First-principles data

Formula, Case, Method, Remark, Shortest Ni-Al distance [Å], Shortest Ni-Ru distance [Å], Bader charge of the Ni solute [e], "Expansion normal to the boundary, relative to the clean one [Å]"
CsCl-type RuAl Σ3 (112)[1-10] symmetric tilt boundary with Ni replacing Ru, 4.59 solutes per nm² of boundary, r2SCAN meta-GGA, the solute's site lies off the boundary plane; the solute changed the boundary's structure, 2.54, 2.57, -0.75, -0.08